{"formula": "a free-standing (-111) film of 6 cation layers cut from monoclinic (P21/c) Hf0.5Zr0.5O2", "case": "Hf and Zr in alternate planes, bare, doped with 1 Ta for Hf and 1 N for O per 44 Å² cell, dopants in the second cation layer", "xc": "r2SCAN+rVV10", "remark": "not checked against measurements", "shortest tantalum–nitrogen distance [Å]": 2.04, "change in bond vectors far from the dopant atoms (mean) [Å]": 0.01}